Computed values

| compound | symmetry | method | remark | transverse speed of sound in a polycrystal [km/s] | elastic Debye temperature [K] |
|---|---|---|---|---|---|
| rhombohedral InVO₃ | R3c, rhombohedral | MACE-MPA-0 (machine-learned potential) | - | 3.193 | 470.0 |
| tetragonal Ni₄CoFe₅ | P4/mmm, tetragonal | GGA-PBEsol | - | 3.300 | 497.0 |
| tetragonal PtFe₈ | I4/mmm, tetragonal | GGA-PBEsol | - | 2.918 | 427.8 |
| rhombohedral Zn₇Ti₂Sc₄ | R3m, rhombohedral | MACE-MPA-0 (machine-learned potential) | - | 2.585 | 332.3 |
| triclinic IrSc₅LuO₁₂ | P1, triclinic | r²SCAN | - | 3.635 | 534.9 |
| monoclinic Hg₆Cd₃ZnS₂Te₈ | Cm, monoclinic | Stillinger-Weber (force field) | - | 1.599 | 169.4 |
| monoclinic Hg₄CdS₂Se₃ | Cm, monoclinic | PET-MAD-S 1.6 (machine-learned potential) | - | 1.370 | 151.3 |
| ZnAl2O4 | Cmcm | GGA-PBEsol | - | 3.891 | 632.8 |
| Mn9Fe3Co2Ge2 | Pm | MACE-MPA-0 (machine-learned potential) | - | 2.759 | 401.9 |
| trigonal NiPt₃Co₂ | P-3m1, trigonal | GGA-PBEsol | - | 2.630 | 372.0 |
| tetragonal FeMnYSi₂ | I-4m2, tetragonal | GGA-PBEsol | - | 3.800 | 512.1 |
| tetragonal Ni₅Pd₂Fe | I4/mmm, tetragonal | r²SCAN | - | 3.004 | 438.4 |
| V3Se3S | Cm | MACE-MPA-0 (machine-learned potential) | doubtful: it relaxed to a cell whose proportions differ from the given one's by over 8% | 2.945 | 371.7 |
| monoclinic Ag₄CuPt | C2/m, monoclinic | EAM (force field) | - | 1.867 | 250.5 |
| Mo3WSi4Ge4 | Immm | PET-OMat-S (machine-learned potential) | - | 4.089 | 551.0 |
| rhombohedral ZnKRb₃P₂ | R3m, rhombohedral | PET-MAD-S 1.6 (machine-learned potential) | - | 1.591 | 158.9 |
| trigonal CdCrO₆I | P312, trigonal | GGA-PBEsol | not the ground state | 2.955 | 429.2 |
| tetragonal Ir₄VNb₃ | I4/mmm, tetragonal | PET-OMAD-S (machine-learned potential) | - | 2.573 | 347.8 |
| monoclinic Tl₂MgSiTe₂Se₂ | C2, monoclinic | PET-OMat-S (machine-learned potential) | - | 1.204 | 126.5 |
| orthorhombic CuMn₂V₆Ti₆ | Fmmm, orthorhombic | PET-OMat-S (machine-learned potential) | - | 2.425 | 336.6 |
| triclinic In₃Hg₂Li₃Se₆S₂ | P1, triclinic | r²SCAN | - | 1.701 | 191.3 |
| Sr12SiGe3O4 | Pm | MACE-MPA-0 (machine-learned potential) | - | 2.734 | 304.8 |
| orthorhombic PdSrP | Amm2, orthorhombic | GGA-PBEsol | - | 2.507 | 300.6 |
| monoclinic Y₄SiPTeSe | P2/m, monoclinic | r²SCAN | - | 3.116 | 349.2 |
| rhombohedral K₃Cs₃TeS₂Se₃ | R3, rhombohedral | SevenNet-0 (machine-learned potential) | - | 1.365 | 132.2 |
| tetragonal Ag₆AuCuSc₄ | I4mm, tetragonal | SevenNet-0 (machine-learned potential) | - | 1.733 | 219.6 |
| monoclinic Pb₆STeSe₄ | Cm, monoclinic | MACE-MPA-0 (machine-learned potential) | - | 1.661 | 176.3 |
| rhombohedral Co₆Mn₂TiAs₆ | R-3, rhombohedral | SevenNet-l3i5 (machine-learned potential) | - | 1.648 | 226.5 |
| Cu4ZnCdO8 | F-43m | SevenNet-l3i5 (machine-learned potential) | - | 2.051 | 309.6 |
| monoclinic ZnBa₂PAs | P2₁/m, monoclinic | GGA-PBEsol | - | 1.641 | 175.3 |
| orthorhombic La₂Se₃S | Imm2, orthorhombic | MACE-MPA-0+D3(BJ) (machine-learned potential) | - | 1.992 | 219.3 |
| tetragonal Au₃Cu₉Pd₂ | I4/mmm, tetragonal | SevenNet-l3i5 (machine-learned potential) | - | 1.775 | 241.5 |